DFT results

We ran HISS on Ag substituting for Al (next to 3 C) in Al8C3N4 [R-3m] (1 in 24) (remark: doubtful: the cell isn't fully relaxed) and found that its DOS within ~0.4 eV of EF is 0.100 states/eV per atom.

We ran DFT-PBEsol on a neutral B interstitial in Mn2Fe2Co [I4/mmm] (25-atom cell) and found that its DOS within ~0.4 eV of EF is 1.200 states/eV per atom, its spin polarization near the Fermi level is 9.63 %, its total magnetization of the cell is 40.03 μ_B and its largest local spin magnetic moment μ_spin is 2.532 μ_B.

We ran DFT (r2SCAN) on W3As5Br [C2/m] (close pair) and found that its DOS within ~0.4 eV of EF is 0.411 states/eV per atom and its defect–defect interaction energy (negative if attractive) is -1.481 eV.

When triclinic Sr9Al8SnSi18 [No. 1] (intermediate pair) is calculated with DFT (r2SCAN), the DOS within ~0.4 eV of EF is 0.186 states/eV per atom.

When a neutral missing aluminum atom (10-fold site) in hexagonal SrNi2Al9 [No. 191] (24-atom simulation cell) is calculated with rMGGAC (remark: doubtful: the run may have ended in a false, metastable or unconverged electronic or spin state), the DOS within ~0.4 eV of EF is 0.215 states/eV per atom.

We ran DFT (LDA) on rhombohedral Mg2ScNi9 [No. 166] and found that its DOS within ~0.4 eV of EF is 1.085 states/eV per atom, its spin polarization near the Fermi level is -3.64 % and its largest local spin magnetic moment μ_spin is 0.054 μ_B.

When monoclinic Mo2V2S5Te3 [No. 8] is calculated with BEEF-vdW, the DOS within ~0.4 eV of EF is 0.541 states/eV per atom.

We ran DFT (r2SCAN) on an arsenic dopant on a sulfur site (site 1 of 8) in monoclinic TaW2MoS8 [No. 8] (1 of 32 replaced) and found that its DOS within ~0.4 eV of EF is 0.331 states/eV per atom.

We ran hybrid DFT (HSE06) on a phosphorus dopant on a carbon site (site 1 of 4) in trigonal Hf5ZrC4N2 [No. 156] (1 of 16 replaced) and found that its DOS within ~0.4 eV of EF is 0.145 states/eV per atom.

We ran r2SCAN+D3(BJ) on D019 WIr3 and found that its DOS within ~0.4 eV of EF is 0.528 states/eV per atom.

We ran DFT (r2SCAN) on monoclinic RuCuO4 [No. 14] and found that its DOS within ~0.4 eV of EF is 0.613 states/eV per atom.

When a neutral La vacancy in CaLa2SnN [P4/mmm] (30-atom cell) is calculated with hybrid DFT (HSE06), the DOS within ~0.4 eV of EF is 0.268 states/eV per atom.

When tetragonal Cs2AgPbBrCl5 [No. 79] is calculated with DFT (LDA), the DOS within ~0.4 eV of EF is 0.129 states/eV per atom and the energy relative to the composition-weighted average of Cs2AgPbCl6 and Cs2AgPbBr6 in their I4/m forms is 3.297 meV atom⁻¹.

When a neutral missing niobium atom in trigonal Ba3Nb2TiO9 [No. 164] (30-atom simulation cell) is calculated with r2SCAN+rVV10, the DOS within ~0.4 eV of EF is 0.488 states/eV per atom.

When ZrMo2VS8 [Pmm2] is calculated with r2SCAN+rVV10+SOC, the DOS within ~0.4 eV of EF is 0.492 states/eV per atom.

We ran TM on an antimony dopant on a germanium site in cubic Ta6AlGe [No. 200] (1 of 4 replaced) and found that its DOS within ~0.4 eV of EF is 1.027 states/eV per atom.

We ran DFT (r2SCAN) on a niobium dopant on a tantalum site (site 1 of 2) in hexagonal Ta3PbS6 [No. 193] (1 of 12 replaced) and found that its DOS within ~0.4 eV of EF is 0.299 states/eV per atom.

We ran DFT (r2SCAN) on Si substituting for Ge in IrGe2 [Fm-3m] (1 in 16) and found that its DOS within ~0.4 eV of EF is 0.413 states/eV per atom.

When a copper dopant on a ruthenium site (next to 6 Ru and 8 V) in tetragonal V2Ru3Zn [No. 123] (1 of 12 replaced) is calculated with optPBE-vdW, the DOS within ~0.4 eV of EF is 0.587 states/eV per atom.

When a neutral missing nickel atom in hexagonal Mg2NiAl3 [No. 194] (36-atom simulation cell) is calculated with DFT (r2SCAN), the DOS within ~0.4 eV of EF is 0.317 states/eV per atom.

We ran OFR2 on orthorhombic W3Rh5 [No. 38] and found that its DOS within ~0.4 eV of EF is 0.756 states/eV per atom.

When a neutral missing tungsten atom (site 2 of 2) in monoclinic Hf2ZrW3C6 [No. 12] (24-atom simulation cell) is calculated with hybrid DFT (HSE06), the DOS within ~0.4 eV of EF is 0.182 states/eV per atom.

When Cr substituting for Si in TaSi2 [P3212] (1 in 18) is calculated with hybrid DFT (HSE06), the DOS within ~0.4 eV of EF is 0.255 states/eV per atom, the spin polarization near the Fermi level is 3.46 %, the total magnetization of the cell is 3.886 μ_B and the largest local spin magnetic moment μ_spin is 3.449 μ_B.

We ran DFT-PBEsol on cubic Yb4Os7Ge6 [No. 229] and found that its DOS within ~0.4 eV of EF is 1.916 states/eV per atom.

When a neutral missing manganese atom (site 1 of 2) in tetragonal Mn2Fe9Co5 [No. 123] (32-atom simulation cell) is calculated with DFT (r2SCAN), the DOS within ~0.4 eV of EF is 0.486 states/eV per atom, the spin polarization near the Fermi level is -39.56 %, the total magnetization of the cell is 77.29 μ_B and the largest local spin magnetic moment μ_spin is 3.375 μ_B.

We ran TASK on orthorhombic Hf4Ir3Cu [No. 25] and found that its DOS within ~0.4 eV of EF is 0.529 states/eV per atom.

When a neutral Hf vacancy in HfAlC2 [P4/mmm] (32-atom cell) is calculated with MS-PBEl, the DOS within ~0.4 eV of EF is 0.512 states/eV per atom.

We ran AM05 on a tantalum dopant on a tin site in cubic MnCo2Sn [No. 225] (1 of 8 replaced) and found that its DOS within ~0.4 eV of EF is 0.472 states/eV per atom, its spin polarization near the Fermi level is 35.49 %, its total magnetization of the cell is 40.98 μ_B and its largest local spin magnetic moment μ_spin is 3.325 μ_B.

We ran DFT-PBEsol on a neutral Ti vacancy in Sr3ScTi2O9 [P-3m1] (30-atom cell) and found that its DOS within ~0.4 eV of EF is 0.816 states/eV per atom.

We ran HSEsol on an arsenic dopant on a phosphorus site in rock salt InP (1 of 27 replaced) (remark: doubtful) and found that its DOS within ~0.4 eV of EF is 0.337 states/eV per atom.

We ran vdW-DF on CoNi3Cu3 [Imm2] and found that its DOS within ~0.4 eV of EF is 1.109 states/eV per atom, its spin polarization near the Fermi level is -44.60 % and its largest local spin magnetic moment μ_spin is 1.622 μ_B.

When a hafnium dopant on a titanium site (11-fold site) in trigonal Ti6GeSi2 [No. 157] (1 of 18 replaced) is calculated with DFT (r2SCAN), the DOS within ~0.4 eV of EF is 0.625 states/eV per atom.